a-InGaZnO₄, In atom (neighbours O at 2.10, 2.17, 2.21, 2.30 and 2.57 Å; nearest metal Zn at 3.05 Å; 1.95 Å from the defect) with the most spin in its sphere at an O vacancy holding one H (charge 0; as H on metal; the missing O was bonded to 2 In and 1 Zn; nearest metals In at 2.0 Å, In at 2.0 Å, Zn at 2.2 Å, Ga at 2.9 Å and Ga at 3.0 Å) / r2SCAN (remark: a learned potential made the glass; it may ionize in a larger cell; this form is never the stable one in HSE06) / local s spin magnetization inside the PAW sphere: 0.082 electrons / p-projected spin density integrated over the atomic PAW sphere: 0.054 electrons / l = 2 spin population in the atom's PAW augmentation sphere: 0.010 electrons
gallium zinc oxide (amorphous, 2 Ga per 1 Zn), O atom (neighbours Ga at 1.84 Å (which has 3 O), Ga at 1.88 Å (4 O), Ga at 1.93 Å (5 O); 2.86 Å from the defect) at an O vacancy holding one H (charge 0; as H on metal; the missing O was bonded to 2 Ga and 1 Zn; nearest metals Ga at 1.8 Å, Zn at 2.0 Å, Ga at 2.4 Å, Ga at 2.6 Å and Zn at 3.2 Å) / LAK on r²SCAN geometries (remark: a learned potential made the glass; it may ionize in a larger cell; this form is never the stable one in HSE06) / local s spin magnetization inside the PAW sphere: 0.005 electrons / p-projected spin density integrated over the atomic PAW sphere: 0.047 electrons
amorphous In-Ga oxide (In:Ga = 1:1), In atom (neighbours O at 2.04, 2.07 and 2.20 Å; nearest metal Ga at 3.03 Å; 1.58 Å from the defect) with the most spin in its sphere at an O vacancy with one H 3.2 Å away (charge 0; as H on metal; the missing O was bonded to 1 In and 2 Ga; the metals nearest to the vacant site are In at 1.6 Å, Ga at 2.0 Å, Ga at 2.7 Å, Ga at 3.5 Å and In at 3.7 Å) / r2SCAN (remark: a learned potential made the glass; this form is never the stable one in HSE06) / local s spin magnetization inside the PAW sphere: 0.156 electrons / p-projected spin density integrated over the atomic PAW sphere: 0.116 electrons / l = 2 spin population in the atom's PAW augmentation sphere: -0.004 electrons
a-InGaZnO (In:Ga:Zn = 1:4:1), Ga atom (neighbours O at 1.81, 1.86, 1.86 and 1.88 Å; nearest metal Ga at 3.00 Å; 4.4 Å from the defect) at an O vacancy (charge +1; the missing O was bonded to 2 Ga and 1 Zn; nearest metals Ga at 1.7 Å, Ga at 2.5 Å, Zn at 2.6 Å, Ga at 2.9 Å and Ga at 3.5 Å) / HSE06 on r²SCAN geometries (remark: a learned potential made the glass; it may ionize in a larger cell; this form is never the stable one in HSE06) / local s spin magnetization inside the PAW sphere: 0.009 electrons / p-projected spin density integrated over the atomic PAW sphere: 0.007 electrons / l = 2 spin population in the atom's PAW augmentation sphere: 0.001 electrons
a-InGaZnO (In:Ga:Zn = 5:1:6), O atom (neighbours Zn at 1.96 Å (which has 4 O), Zn at 2.13 Å (4 O), In at 2.17 Å (5 O), In at 2.30 Å (4 O); 2.91 Å from the defect) at an O vacancy with one H 2.4 Å away (charge 0; as H on metal; the missing O was bonded to 2 In and 2 Zn; the metals nearest to the vacant site are In at 1.8 Å, In at 2.0 Å, In at 2.5 Å, Zn at 2.5 Å and Zn at 2.8 Å) / r2SCAN (remark: a learned potential made the glass; it may ionize in a larger cell; this form is never the stable one in HSE06) / local s spin magnetization inside the PAW sphere: 0.007 electrons / p-projected spin density integrated over the atomic PAW sphere: 0.049 electrons
a-InGaZnO (In:Ga:Zn = 1:1:2), H atom (neighbours Ga at 1.55 Å (which has 3 O), Zn at 2.01 Å (4 O); nearest O at 2.41 and 2.74 Å) at an O vacancy holding one H (charge 0; as H on metal; the missing O was bonded to 2 Ga and 1 Zn; nearest metals Ga at 1.5 Å, Zn at 2.0 Å, In at 3.0 Å, Zn at 3.2 Å and Zn at 3.3 Å) / r2SCAN (remark: a learned potential made the glass; this form is never the stable one in HSE06) / local s spin magnetization inside the PAW sphere: 0.004 electrons
gallium zinc oxide (amorphous, 5 Ga per 1 Zn), O atom (neighbours Ga at 1.86 Å (which has 4 O), Ga at 1.99 Å (3 O), Ga at 2.15 Å (5 O), Ga at 2.20 Å (5 O); 3.99 Å from the defect) at an O vacancy holding one H (charge 0; as H on metal; the missing O was bonded to 2 Ga and 1 Zn; nearest metals Ga at 1.6 Å, Zn at 2.1 Å, Ga at 2.8 Å, Ga at 3.1 Å and Ga at 3.2 Å) / LAK on r²SCAN geometries (remark: a learned potential made the glass; this form is never the stable one in HSE06) / local s spin magnetization inside the PAW sphere: 0.009 electrons / p-projected spin density integrated over the atomic PAW sphere: 0.051 electrons
indium gallium oxide (amorphous, 1 In per 2 Ga), Ga atom (neighbours O at 1.87, 1.88 and 1.95 Å; H at 2.19 Å; nearest metal Ga at 2.72 Å; 1.77 Å from the defect) with the most spin in its sphere at an O vacancy holding one H (charge 0; as H on metal; the missing O was bonded to 2 In and 2 Ga; nearest metals Ga at 1.8 Å, In at 2.0 Å, In at 2.3 Å, Ga at 2.5 Å and Ga at 3.7 Å) / r2SCAN (remark: a learned potential made the glass; it may ionize in a larger cell; this form is never the stable one in HSE06) / local s spin magnetization inside the PAW sphere: 0.188 electrons / p-projected spin density integrated over the atomic PAW sphere: 0.119 electrons / l = 2 spin population in the atom's PAW augmentation sphere: 0.001 electrons